Computed values

HISS predicts that the RbAgO$_{2}$(100) surface (C2/c) (9.8 Å film) (remark: doubtful: it includes the strain energy of another functional's geometry) has an E$_{surf}$ of 0.49 J/m2.
r2SCAN meta-GGA predicts that Fe incorporated on the Ti sublattice (6-fold site) in 413 MAX phase Ti$_{4}$AlN$_{3}$ (4.17% Fe) has a unit-cell edge length a of 2.981 Å, a c-axis length of 23.39 Å, an average distance from the dopant site to its 6 nearest neighbors of 2.150 Å and a volumetric strain based on volume per atom of -0.051 %.
r²SCAN+D3(BJ)-ATM gives Se incorporated on the S sublattice (4-fold site) in Sc$_{3}$S$_{4}$ (P$\bar{1}$) (1 in 16) a N(E) within ~0.4 eV of E$_{F}$ of 0.296 states/eV per atom.
rev-vdW-DF2 predicts that the neutral O vacancy (site 2 of 4) in HfGe$_{3}$O$_{8}$ (P2/m) (48-atom cell, from the pure elements) (remark: doubtful: it includes the strain energy of another functional's geometry) has a formation energy of 4.82 eV.
HSE06 hybrid DFT predicts that neutral O in an interstitial position in GaAl$_{3}$N$_{3}$P (Cm) (32-atom cell) has a theoretical maximum gap around the Fermi energy of 0.886 eV and a theoretical energy separation between the highest filled and lowest empty states of 0.886 eV.
HSEsol predicts that Ba$_{6}$PdN (R$\bar{3}$) has a N(E) within ~0.4 eV of E$_{F}$ of 0.794 states/eV per atom.
PET-MAD-S 1.6+D3(BJ) (machine-learned potential) predicts that the neutral Cd vacancy (site 1 of 2) in CdSnSe$_{2}$ (P$\bar{1}$) (24-atom cell, from the pure elements) has a formation energy of 0.89 eV.
DFT (PBEsol) gives SrLiAgAlSe4 (C2) a volumetric mass density of 4.802 g/cm^3, a mean nearest-neighbour distance of 2.543 Å, a mean nearest-neighbour (NN) distance of silver for a coordination number of 5 of 2.843 Å and a mean nearest-neighbour (NN) distance of lithium for a coordination number of 5 of 2.842 Å.
DFT (PBEsol) predicts that ZrWN$_{2}$ (P$\bar{6}$) has a ΔH$_{f}$ of -1.19 eV/atom.
HSE06 hybrid DFT gives Cd incorporated on the Mg sublattice in alpha-dimagnesium tricarbide (1 in 16) a unit-cell edge length a of 5.292 Å, a b lattice parameter of 6.422 Å, a c-axis length of 3.728 Å, an average distance from the dopant site to its 5 nearest neighbors of 2.369 Å and a volumetric strain based on volume per atom of 1.085 %.
HSE06 hybrid DFT gives the neutral oxygen vacancy (4-fold site) in BiSc2NaO6 (No. 146) (40-atom cell, from the pure elements) (remark: doubtful: it includes the strain energy of another functional's geometry) a formation energy of 2.19 eV.
r²SCAN+SOC gives the La$_{2}$SbSe(11$\bar{2}$0) surface (R$\bar{3}$m) (8.9 Å film) a N(E) within ~0.2 eV of E$_{F}$ of 0.522 states/eV per atom.
DFT (PBEsol) predicts that Bi substituting for Nb in ilmenite-type LiNbO3 (R-3) (1 in 8) has an energy of substitution of 7.30 eV.
r2SCAN meta-GGA predicts that NiCu$_{2}$Al$_{2}$ (Cm) has a cell volume per atom of 12.2 Å³ per atom.
r²SCAN+rVV10 predicts that the Ta$_{4}$CoP(101) surface (P4/mcc) (7.7 Å film) has a N(E) within ~0.2 eV of E$_{F}$ of 0.839 states/eV per atom.
DFT (PBEsol) gives the K$_{2}$HgCl$_{4}$(010) surface (C2/m) (6.2 Å film) an E$_{vac}$ − E$_{CBM}$ of 3.42 eV.